Computed values

## trigonal FeHfTe in P-3m1
r2SCAN+rVV10 results
remark: the magnetic order is undecided
largest local moment: 2.45 μ_B
μ_0M_s: 0.00 T
absolute value of the spin polarization at EF: 0.0 %
ferromagnetic stabilization energy relative to the lowest competing magnetic order: -3 meV per magnetic atom

## hexagonal WMoC2 in P-6m2
DFT (PBE) results
rigidity modulus: 262 GPa
elastic modulus: 635 GPa